Calculations on Bi substituting for S (3-fold site) in a sheet of Sc2S3 (1 in 21) with DFT-r2SCAN yield a substitutional energy of 3.95 eV.

Calculations on In incorporated on the Zn sublattice (next to 4 Al, 4 Ta and 4 Zn) in Al3Ta2Zn3 in Pmmm (1 in 12) with MACE-MPA-0 (machine-learned potential) yield a substitutional energy of 0.89 eV.